{"formula": "rhombohedral yttrium iodide (YI3)", "sg": "R-3, #148", "xc": "DD-r2SCANH with spin-orbit coupling", "computed electronic band gap [eV]": 4.24}